Calculated properties

According to DD-RSH-CAM, the P(Ca) defect in alpha-calcium fluoride (remark: this charge state isn't settled) has a P–F nearest-neighbour bond length for charge -2 of 1.71 angstrom, a P dopant offset from the lattice site at q = -2 of 1.07 angstrom, a P–Ca nearest-neighbour bond length for charge -4 of 2.66 angstrom, a P dopant offset from the lattice site at q = -4 of 1.34 angstrom, a P–Ca nearest-neighbour bond length for charge -5 of 2.79 angstrom and a P dopant offset from the lattice site at q = -5 of 1.29 angstrom.